PBEsol predicts that an isolated Rh adatom on Rh(111) with in-surface Zr at a concentration of 1/4 ML (remark: the added element's arrangement is assumed) has a nearest Rh neighbor distance at the minimum-energy binding site of 2.49 Å, an elevation above the unadsorbed surface's outermost atom at the energetically lowest site of 1.74 Å, a Bader charge q in the most favorable site of -0.21 e and a Hirshfeld spin moment (absolute value) of the adsorbed atom at its global-minimum adsorption site of 0.00 μB. PBEsol gives a single copper adatom on a pseudomorphic rhodium monolayer on copper (111) (remark: the added element's arrangement is assumed) a shortest adatom–Rh bond length at the saddle point of the hop with the lowest activation energy of 2.40 Å, an adatom height at the transition state of the easiest hop, relative to the clean surface's outermost atom of 1.96 Å, a QTAIM (Bader) charge at the saddle point of the lowest-barrier hop of 0.26 e and a size of the adatom's Hirshfeld spin moment at the activated state of the easiest hop of 0.00 μB.